First-principles data

At the DFT-HSE06 level, NaBaHfTaO6 [F-43m] shows a theoretical bandgap energy of 4.43 eV.
According to DFT-r2SCAN, Sr3U2N6 [C2/m] has a formation enthalpy of -1.24 eV per atom.
At the r2SCAN+U level, FeAuO3 [Pnma] shows a maximum on-site magnetic moment of 3.79 μB and an E(lowest non-FM order) − E(FM) of -195 meV per magnetic atom.
At the DFT-HSE06 level, Mg2Ge3O8 [P4332] shows an atomic volume of 10.8 Å³ per atom.
At the r2SCAN+rVV10 level, LiAl6Sb6Br [Pmn21] shows an atomic volume of 28.7 Å³ per atom.
According to DFT-HSE06, NaLi2TlP2O7 [C2221] has a theoretical bandgap energy of 5.86 eV.
According to DFT-r2SCAN, AcCo2Si2 [P4/nmm] has a shear elastic modulus of 39 GPa and an elastic modulus of 101 GPa.
According to r2SCAN+rVV10, Cs3TaO4 [P213] has a weighted surface energy γ̄ (Wulff shape) of 0.33 J m-2, a Wulff shape flatness of 1, a degree of elongation of the equilibrium particle shape of 1 and a ΔE_f (5 nm particle) of -2.401 eV per atom.
At the DFT-r2SCAN level, CaPtCu4 [P-6m2] shows an atomic volume of 15.4 Å³ per atom.
At the DFT-r2SCAN level, Rb2KHgInTeS3 [P21/c] shows a shear elastic modulus of 9 GPa and an elastic modulus of 24 GPa.
According to DFT-r2SCAN, a neutral vacant O site (VO) in Ag2GeO3 [P212121] (O-rich) has a defect formation enthalpy ΔH_f of 2.13 eV.
At the r2SCAN+rVV10 level, the (110) surface of VO2F [P4/n] shows a valence band maximum below the vacuum level of 8.81 eV.